gaseous BH(tBu)2 (name: bis(tert-butyl)borane) was studied in CCSD(T)//ωB97X-D3(BJ) (remark: not checked against measurements; more diffuse functions might bind the anion more; the ion is at best metastable), where its electron affinity E(optimized neutral) − E(optimized anion) equals -0.22 eV and its vertical photodetachment energy of the anion equals 0.12 eV.
Within PBE0-D3(BJ)//ωB97X-D3(BJ), gaseous TiH4 (name: titanium tetrahydride) is found to have an electron affinity E(optimized neutral) − E(optimized anion) of 1.72 eV.
gaseous AgCl(PMe3) (name: chloro(trimethylphosphine)silver) was studied in CCSD(T)//ωB97X-D3(BJ) (remark: not checked against measurements; the ion is at best metastable; a dipole-bound anion wouldn't show in this basis), where its electron affinity E(optimized neutral) − E(optimized anion) equals -0.12 eV.
gaseous SbMe2(NHtBu) (name: (tert-butylamido)dimethylantimony) was studied in PBE0-D3(BJ)//ωB97X-D3(BJ) (remark: not checked against measurements; the ion is at best metastable), where its electron affinity E(optimized neutral) − E(optimized anion) equals -0.63 eV and its vertical photodetachment energy of the anion equals 0.83 eV.
gaseous La(NH2)(NMe2) (name: amido(dimethylamido)lanthanum) was studied in ωB97M-V//ωB97X-D3(BJ) (remark: not checked against measurements), where its electron affinity E(optimized neutral) − E(optimized anion) equals 0.62 eV.
gaseous ZrCl3(NCMe) (name: (acetonitrile)trichlorozirconium) was studied in ωB97M-V//ωB97X-D3(BJ) (remark: not checked against measurements), where its electron affinity E(optimized neutral) − E(optimized anion) equals 2.79 eV.
gaseous Mo(CO)(PMe3) (name: carbonyl(trimethylphosphine)molybdenum) was studied in CCSD(T)//ωB97X-D3(BJ) (remark: not checked against measurements; a ground state's spin is unsure), where its electron affinity E(optimized neutral) − E(optimized anion) equals 0.77 eV and its vertical photodetachment energy of the anion equals 0.78 eV.
gaseous BCl2(NC4H8) (name: dichloro(pyrrolidino)borane) was studied in PBE0-D3(BJ)//ωB97X-D3(BJ) (remark: not checked against measurements; the ion is at best metastable; a dipole-bound anion wouldn't show in this basis), where its electron affinity E(optimized neutral) − E(optimized anion) equals -0.55 eV.
Within ωB97M-V//ωB97X-D3(BJ), gaseous Ti(NMe2)2(SMe) (name: bis(dimethylamido)(methanethiolato)titanium) (remark: not checked against measurements) is found to have an electron affinity E(optimized neutral) − E(optimized anion) of 0.57 eV.
gaseous Nb(SiMe3)F3 (name: trifluoro(trimethylsilyl)niobium) was studied in ωB97M-V//ωB97X-D3(BJ) (remark: not checked against measurements), where its electron affinity E(optimized neutral) − E(optimized anion) equals 1.48 eV.
Within CCSD(T)//ωB97X-D3(BJ), gaseous Ni(CO)3 (name: tricarbonylnickel) is found to have an electron affinity E(optimized neutral) − E(optimized anion) of 1.07 eV.
gaseous CrO2F (name: fluorodioxochromium) was studied in B2GP-PLYP-D3(BJ)//ωB97X-D3(BJ) (remark: not checked against measurements; the double hybrid and the other functionals disagree; spin-contaminated; this method's vertical and adiabatic electronic energies are in an impossible order, so at least one is poor), where its electron affinity E(optimized neutral) − E(optimized anion) equals 4.66 eV.
Within B2GP-PLYP-D3(BJ)//ωB97X-D3(BJ), gaseous As(NEt2)2(OH) (name: bis(diethylamino)(hydroxy)arsine) (remark: not checked against measurements; the ion is at best metastable) is found to have an electron affinity E(optimized neutral) − E(optimized anion) of -0.59 eV and a vertical photodetachment energy of the anion of 1.26 eV.